Simulation summary

At the HSE06 on r²SCAN+rVV10 geometries level, a free-standing (001) slab of polar orthorhombic (Pca21) ZrO₂ with 6 cation layers (polarization along c, 1 NH₂⁻ adsorbed on the positive surface and 1 H⁺ on the negative surface per 27 Å² cell) (remark: not checked against measurements; sensitive to the arrangement of H; the k-mesh can miss a band edge) shows an electron affinity (from the bulk band edge, polarization's positive face) of 0.67 eV and an electron affinity (from the bulk band edge, polarization's negative face) of 2.01 eV. At the HSE06 on r²SCAN+rVV10 geometries level, a free-standing (100) slab of polar orthorhombic (Pca21) Hf₀.₅Zr₀.₅O₂ with 6 cation layers (polar axis: c, cation order: alternating Hf/Zr planes, biaxial strain: -3%, adsorbates: none) (remark: not checked against measurements; the k-mesh can miss a band edge) shows an electron affinity (from the bulk band edge, polarization's positive face) of 3.05 eV and an electron affinity (from the bulk band edge, polarization's negative face) of 3.23 eV.